Computed values

At the DFT-r2SCAN level, FeRuRh2 in I4/mmm shows a Fermi-level density of states of 0.93 per eV per atom. According to DFT-r2SCAN, Mg4ReN5 in I4 has an E(VB) − E(VB−1) of 0.47 eV. According to r²SCAN+rVV10, KTlPbS$_{2}$ in #12 has a formation energy from the elements of -0.73 eV atom⁻¹. According to r²SCAN+rVV10, YSnTe in #129 has an absorptive part ε$_{2}$ of the interband dielectric function averaged from 800 to 2500 nm of 13. At the r²SCAN shifted to the HSE06 gap level, ZnPdF4 in C2/c shows a direct absorption onset at α = 1 μm⁻¹ of 3.88 eV, a calculated E$_{onset}$ − E$_{g}$ of 0.03 eV, a direct absorption onset at α = 10 μm⁻¹ of 4.20 eV, an α$_{direct}$ at λ = 589 nm of 0.00 per μm and a limiting efficiency of a 0.5-micrometre-thick solar cell based on the direct absorption spectrum of 0.1 %. At the r²SCAN+rVV10 level, Cs2ReI4Cl2 in C2/m shows an effective electron mass along c* of 4.3 m₀ and an electron effective mass along b of 4.4 m₀. At the DFT-r2SCAN level, La2CuAg in Pmn21 shows a free-carrier plasma energy without interband screening of 2.43 eV, a smallest principal Drude plasma energy ħω_p of 2.03 eV, a lowest plasmon energy ħω_pl of 10.98 eV, a plasmonic quality factor −ε$_{1}$/ε$_{2}$ at 633 nm of 0.64, a solar absorptivity of the opaque material of 38 % and a light transmittance τ$_{v}$ of a 10 nm layer of 35 %. According to r²SCAN+rVV10, FrSH in #87 has a formation energy from the elements of -0.93 eV atom⁻¹. According to DFT-r2SCAN, Ca$_{2}$Rh$_{5}$GaB$_{2}$ in #127 has a principal EFG component V$_{zz}$ at the Ca site of 5.08 ×10²¹ V/m², an EFG asymmetry parameter η at the Ca site of 0.45, a magnitude of the Ca quadrupole coupling constant of 5.02 MHz, a Ca NQR frequency ν$_{NQR}$ (highest line) of 1.05 MHz, a principal EFG component V$_{zz}$ at the Ga site of 5.50 ×10²¹ V/m² and an EFG asymmetry parameter η at the Ga site of 0.00. At the r²SCAN+rVV10 level, RhTiTe4 in C2/m shows a shear modulus of elasticity of 15.1 GPa, an elastic modulus of 38.9 GPa, a Poisson ratio (ν) of 0.29, a D$_{calc}$ of 6.87 g/cm3, an incompressibility K of 28.1 GPa and a universal anisotropy factor A$_{U}$ of 1.3. At the DFT-r2SCAN level, Ag$_{3}$Zn$_{2}$Ga$_{3}$ in #2 shows a L* of 89, a colour parameter a* of 0.00, a b* value of 2 and a chroma C* of 2. According to DFT-r2SCAN, matlockite-type BaClF in P4/nmm has an in-plane electron effective mass m*$_{ab}$ of 0.47 m₀ and a conduction-band effective mass along c of 0.93 m₀. At the DFT-HSE06 level, C$_{10}$H$_{18}$Cl$_{3}$N$_{2}$O$_{5}$Tb in #2 (remark: 4f levels left out) shows a calculated minimum vertical gap between the valence and conduction bands of 3.92 eV. At the DFT-r2SCAN level, ScCuIn in #51 shows a λ at the reflectance dip of 400 nm and a reflectivity at the dip of 47 %. At the r²SCAN+U level, SrPuBr6 in R-3 shows a magnitude of the Br quadrupole coupling constant of 106 MHz and a Br NQR frequency ν$_{NQR}$ (highest line) of 53.6 MHz. According to DFT-r2SCAN, CrPd4Pt in Pmmm has a magnetic moment per atom of 0.00 μ_B/atom.